First-principles data

Q: What does r2SCAN give for AuGaAl intermetallic (space group F-43m)?
A: The K0 is 111 GPa.

Task: estimate the r2SCAN result for W2AgNi intermetallic (space group Pmmm).
Answer: cell volume per atom 14.7 A^3/atom

Task: estimate the PBEsol result for LaYGa2O6 (space group P4/mmm).
Answer: elastic stiffness c33 350.4 GPa, elastic stiffness c44 102.2 GPa, isotropic Poisson ratio (VRH) 0.270, polycrystalline longitudinal elastic wave velocity vl 7.042 km/s, polycrystalline shear wave velocity 3.952 km/s and Debye temperature from elastic constants 585.1 K

Q: What does MS2 give for a nanosheet of hafnium vanadium selenide HfVSe4?
A: The D(E) averaged from about 0.2 eV below to about 0.2 eV above EF is 0.269 states/eV per atom, the spin polarization P close to the Fermi level is 64.18 % and the highest spin moment of any atom is 1.335 μB.

Task: estimate the PBEsol result for SnGe4Se5 (space group Cm) (-1% biaxial strain in the (001) plane).
Answer: lattice parameter a 6.818 Å, b 19.73 Å, cell length c 4.049 Å, D_calc 5.901 g cm⁻³, mean distance to the closest neighbouring atom 2.668 Å and distance from selenium to the closest atom in its first coordination shell 2.651 Å

Task: estimate the r2SCAN+D3(BJ) result for AgNS2 (space group Imm2) (at 4 GPa).
Answer: D(E) averaged from about 0.2 eV below to about 0.2 eV above EF 0.400 states/eV per atom and mean Fermi velocity ⟨vF⟩ 4.962 10⁵ m/s

Task: estimate the PBEsol result for the barium nickel fluoride BaNiF4 (space group Cmc2_1) (uniaxial strain ∥ [100]: -1.5%).
Answer: net magnetization 0.33 μB/atom

Task: estimate the PET-OMat-S (machine-learned potential) result for HfCrAs4 (space group Cm).
Answer: Hill shear modulus 58.07 GPa, E_Hill 150.3 GPa, isotropic Poisson ratio (VRH) 0.294, polycrystalline longitudinal elastic wave velocity vl 4.917 km/s, polycrystalline shear wave velocity 2.657 km/s and Debye temperature from elastic constants 337.9 K